First-principles data

[GGA-PBEsol] Si8Ge7C (Pm): density of states within about 0.4 eV of the Fermi energy = 0.079 states/eV per atom
[GGA-PBE] In2Bi (P63/mmc), (10-10) surface, 9.5 Å film: γ_surf = 0.32 J/m²
[GGA-PBEsol] cesium hexafluorotitanate (Cs2TiF6) (P-3m1): ΔEf = -3.31 eV atom⁻¹
[HSEsol] rock-salt PbTe (Fm-3m), (001) surface, 16.1 Å film: electron affinity (EA) = 3.76 eV [lab value: PbTe (Fm-3m): electron affinity = 4.6 eV]